Calculated properties

## ZrO2, orthorhombic Pbca, antipolar, V_O site fraction 1.56%, uncompensated, Zr32O63 cell, energetically most favorable orientation of this phase when held to the polar phase's (111) plane at 0% equibiaxial strain
HSE06 on r2SCAN+rVV10 geometries results
remark: not checked against measurements
highest occupied level relative to that of the polar Pca2_1 film, aligned at the anions: -0.02 eV
CBO with respect to the polar Pca21 film, aligned at the anions: -0.06 eV

## (Y, Ta) co-doped monoclinic Hf0.5Zr0.5O2 (P21/c) with 6.25% Y and 6.25% Ta on the cation sites, epitaxially strained to the (001) plane of the polar phase at -2% biaxial strain, in its own lowest-energy orientation, single Hf14Zr14Y2Ta2O64 SQS
HSE06 on r2SCAN+rVV10 geometries results
remark: not checked against measurements
highest occupied level relative to that of the polar Pca2_1 film, aligned at the anions: -0.09 eV
CBO with respect to the polar Pca21 film, aligned at the anions: -0.20 eV